First-principles data

B2GP-PLYP-D3(BJ)//ωB97X-D3(BJ) gives the TaO(NH2) + NH2 dissociation channel of the isolated TaO(NH2)2 molecule (remark: not checked against measurements) a bond dissociation energy (BDE) at 0 K of 4.68 eV. DD-r²SCAN gives a defect pair of an interstitial hydrogen atom and an interstitial nitrogen atom in monoclinic HfO2 (total magnetization (μB): 1 for q = -1, 0 for q = -2, metastable minimum for q = -2) (remark: one charge is never the lowest (negative U); the same atoms are lower as another defect) a trap level Et − Ev (-/2-) of 3.34 eV and a trap depth Ec − Et (-/2-) of 3.24 eV. r²SCAN ΔSCF on r²SCAN+rVV10 geometries gives a C atom (in C4H10Al; bonded to 2 H, C and Al, and to Mo of the surface) of reacted AlEt3 (split into C4H10Al (on Mo) and C2H5 (on Mo)) on pristine molybdenum (110) substrate (adsorbate coverage of 0.89 per nm²) (remark: its lab check passed, but had no case like this; other products may be lower) a C 1s core-level binding energy relative to EF (calibrated against one experimental peak) of 283.62 eV. r2SCAN meta-GGA gives monoclinic (P21/c) Hf0.5Zr0.5O2 with Be on 3.12% of the cation sites and compensating vacancies on 1.56% of the O sites (clamped to the polar phase's (111) plane at 0% biaxial strain, in its own lowest orientation, one quasi-random Zr16Hf15BeO63 cell) (remark: not checked against measurements; the monoclinic phase is strongly distorted) a mean strain-clamped static permittivity, electronic plus ionic of 26.5, a strain-clamped static permittivity along the film normal, long axis at ~55° and twofold axis at ~55° to the normal, normal within its acute angle of 22.6, an average high-frequency dielectric constant ε∞ of 4.62, a smallest principal value of εr^S (static) of 16.8, an intermediate principal value of the clamped static dielectric tensor of 24.3 and a largest principal static εr at constant strain of 38.6. RPBE//rev-vdW-DF2 predicts that the reaction Co(CH2CHCH2)(CO)* → Co(CO)* + CH2CHCH2* on Co/Si-terminated CoSi(100) (remark: the saddle has no imaginary mode on a rigid slab) has an activation energy from the adsorbed reactant of 0.81 eV. optB88-vdW//r²SCAN+rVV10 predicts that the reaction Mo(CO)6 → Mo(CO)5* + CO at a full inhibitor layer of bis(dimethylamino)dimethylsilane (bound by SiMe2(NMe2)2 + H* → SiC4H12N* + C2H7N; 2.1 per nm²) on a-SiO2 (4.1 OH/nm²) (supercell area of 1.45 nm²) (remark: not checked against measurements; one patch of a glass that a learned potential made; the slab has a lower form) has a transition-state energy referenced to the reactants at infinite separation of 0.79 eV, a barrier height measured from the adsorbed state of 1.56 eV, a shift of the transition-state energy by the inhibitor, inhibited less uninhibited surface, each at its best site of 0.65 eV, a final-state energy with products adsorbed, relative to reactants at infinite separation of 0.60 eV and an energy of the separated products relative to the separated reactants of 0.78 eV. ωB97M-V/SMD//B3LYP-D4 predicts that the intermediate in the aqueous cleavage of the Si-N bond of Si(OH)3-NHSi(OH)3 (a cluster model of silicon nitride) by HF (3 further explicit waters, etchant at 1 mol/L, associative path; at this point: adduct) has a bond order (Wiberg) of the Si–N linkage to the departing fragment of 0.41, a partial charge on the central Si from IAO population analysis of 1.91 e, an intrinsic atomic orbital (IAO) charge of the departing nitrogen of -0.98 e and a Si-F Wiberg bond order (new bond) of 0.52. rev-vdW-DF2 predicts that the reaction Ir(MeCp)(cod)(g) + 75/2 N2O(g) → Ir(s) + 14 CO2(g) + 75/2 N2(g) + 19/2 H2O(g) (cod: 1,5-cyclooctadiene) (remark: this method missed its lab check, putting depositions too far uphill) has a ΔE_rxn (electronic) of -88.35 eV, a free energy change of the reaction at 200 °C, 1 bar of each gas of -106.43 eV, a free energy change of the reaction at 300 °C, 1 bar of each gas of -109.85 eV and a free energy change of the reaction at 400 °C, 1 bar of each gas of -113.33 eV. PBE0-D3(BJ) on r²SCAN+rVV10 geometries gives the reaction Ti-O + H2O → Ti-OH + H-O of one molecule with one Ti-O bond in TiSi2O6 (amorphous) (single site chosen for a low-energy TS and product: bond length 2.18 Å, Ti under attack bound to 6 O, departing O bound to 3 Ti with angles of 92° and 98° to that bond) (remark: a learned potential made the glass) a theoretical zone-centre energy gap of the cell prior to the molecule's arrival of 5.79 eV, a theoretical Eg (supercell, Γ, pre-reaction complex) of 5.60 eV, a theoretical zone-centre energy gap of the cell at the reaction's saddle point of 5.97 eV and a theoretical product-state energy gap of the cell at the Gamma point of 5.89 eV. ωB97M-V//r²SCAN+rVV10 predicts that the reaction O-H* + HfCp(NMe2)3 → O-Hf(C5H5)(NMe2)2* + HNMe2 (HfCp(NMe2)3 = (cyclopentadienyl)tris(dimethylamido)hafnium) on hydroxylated m-ZrO2(-111) with 4.5 bridging OH/nm² (supercell area of 1.33 nm²) (remark: not checked against measurements) has a final-state energy with products adsorbed, relative to reactants at infinite separation of -4.47 eV, an energy of the separated products relative to the separated reactants of -2.98 eV and an energy of desorption of the volatile product of 1.49 eV. PBEsol + Boltzmann transport predicts that LuNi2Si2 (I4/mmm) (remark: the same calculation in r2SCAN missed its lab check) has an electrical resistivity due to phonon scattering at 373 K, current along a of 25.3 uOhm cm, an electron-phonon resistivity at 373 K along [001] of 14.2 uOhm cm and an orientationally averaged phonon-limited resistivity at 373 K of 20.1 uOhm cm. rev-vdW-DF2 with HSE06 band edges predicts that antimony at the indium position in InAs (chemical potentials referenced to the elemental phases) (remark: not checked against measurements) has a defect formation energy E^f for a mid-gap Fermi level of 1.01 eV and a q minimizing the formation energy E_f(q) at EF = Eg/2 above the VBM of 2 e. r²SCAN+rVV10 gives the reaction MoCl5 → MoCl4* + Cl* at a full inhibitor layer of (dimethylamino)trimethylsilane (bound by SiMe3(NMe2) → SiC5H14N* + ½ H2; 2.0 per nm²), less one molecule per cell, on clean (0001) surface of cobalt (supercell area of 1.47 nm²) a reacting Mo-Cl distance at the transition state of 3.04 angstrom and a reacting Cl-Co distance at the transition state of 2.40 angstrom. r²SCAN+rVV10 predicts that cerium-doped Hf0.5Zr0.5O2 in the polar Pca2_1 phase, Ce on 6.25% of cation sites ((111) film, in-plane biaxial strain 0%, a single quasi-random Hf15Zr15Ce2O64 configuration) has an average Bader charge of Ce of 2.41 e, an average Bader charge of Hf of 2.73 e, an average Bader charge of Zr of 2.69 e and an average Bader charge of O of -1.35 e. r2SCAN meta-GGA gives interstitial B segregated to the RuAl(110)/TiN(111) interface with N termination of the TiN (most favorable segregation site, 1 solute per 1.64 nm², supercell with 13:21 surface cells, rotation angle 11.3°, in-plane strains in TiN of 1.7% and -1.2%) (remark: an idealized interface, with no sites tried inside the TiN) a distance from the B solute to the nearest N atom of 1.54 angstrom, a Bader charge of the B solute of 1.62 e and a Voronoi cell volume of the B solute of 6.7 Å³. harmonic transition-state theory on rev-vdW-DF2 gives the H2* + F* → HF* + H* step on the Al-terminated (100) facet of RuAl (remark: this method missed its lab check on barriers; a lower minimum than the products' lies just after the saddle) a log10 of the reverse rate coefficient in s⁻¹ per surface site at 300 °C, for unit coverages of the reacting species of 13.1. r2SCAN meta-GGA predicts that an O vacancy (charge +1; the missing O was bonded to 2 Ga and 2 Zn; nearest metals Zn at 1.8 Å, Ga at 2.1 Å, Ga at 2.4 Å, Zn at 2.6 Å and Ga at 3.1 Å) in low-density non-crystalline InGaZnO4 (mass density 5.53 g/cm³) (remark: not checked against measurements; a learned potential made the glass; this form is never the stable one in HSE06) has an overall ESR hyperfine broadening from In, Ga and H nuclei (standard deviation σ) of 54.9 mT, an RMS field spread σB of the whole In, Ga and H EPR hyperfine pattern about its center of gravity (largest single-nucleus contribution excluded) of 2.6 mT and a spin-density participation ratio normalised to a cell of about 170 atoms of 0.042. ωB97M-V//ωB97X-D3(BJ) predicts that gaseous Ge(tBu)Cl3 (name: (tert-butyl)trichlorogermane) has a C 2p contribution to the hole orbital after ionisation without geometry relaxation of 41 %, a Cl 3p contribution to the hole orbital after ionisation without geometry relaxation of 32 %, a H 1s contribution to the hole orbital after ionisation without geometry relaxation of 14 %, a Ge 4p contribution to the hole orbital after ionisation without geometry relaxation of 7 % and a √⟨r²⟩ of the orbital emptied upon vertical ionization of 2.3 angstrom. PBE0-D3(BJ)//ωB97X-D3(BJ) gives O⁺ fragment ion production via e⁻ + POCl2 → PCl2 + O⁺ + 2e⁻ in the gas phase (remark: not checked against measurements) a thermochemical threshold at 0 K of 18.60 eV. r2SCAN meta-GGA predicts that nitrogen diffusing interstitially in hexagonal La2O3 (path: the lowest for long-range travel within one plane, charge +3) (remark: not checked against measurements) has an activation energy for migration under hydrostatic strain, volume change -1.5% of 0.566 eV, an activation energy for migration under hydrostatic strain, volume change +1.5% of 0.539 eV, a hopping barrier for (001) biaxial strain of -2% of 0.474 eV, a hopping barrier for (001) biaxial strain of +2% of 0.567 eV, an Em under [100] uniaxial stress at -1% strain (most favourable orientation) of 0.600 eV and an Em under [100] uniaxial stress at +1% strain (most favourable orientation) of 0.583 eV. B2GP-PLYP-D3(BJ)//ωB97X-D3(BJ) predicts that gaseous HfCpF2 (name: (cyclopentadienyl)difluorohafnium) (remark: not checked against measurements) has a vertical ionisation energy (VIE) of 6.83 eV, an adiabatic IP of 6.73 eV, a vertical electron affinity (VEA) of 0.47 eV, an adiabatic electron affinity of 0.55 eV and a first VDE of the corresponding monoanion of 0.58 eV. r²SCAN+rVV10 gives the reaction AlHMe2 → AlMe2* + H* (dissociative adsorption) on bare Rh(111) (0.99 nm² cell) (remark: r2SCAN+rVV10's magnetism here may be an artefact; the saddle covers only a later part of the step) a d(Al–H) at the TS (bond cleaved) of 2.45 angstrom and a lower bound on the imaginary vibrational wavenumber of the transition state of 397 cm-1. CCSD(T)//ωB97X-D3(BJ) predicts that the gas-phase dissociative electron attachment e⁻ + PH(NMe2) → P(NMe2)⁻ + H (remark: not checked against measurements) has a thermochemical threshold at 0 K of 2.48 eV. ωB97M-V//ωB97X-D3(BJ) gives gaseous Sn(OH)3 (name: trihydroxotin) a cation relaxation energy (E_relaxed − E_neutral geometry) of -1.09 eV and an E(anion//anion) − E(anion//neutral) of -0.81 eV.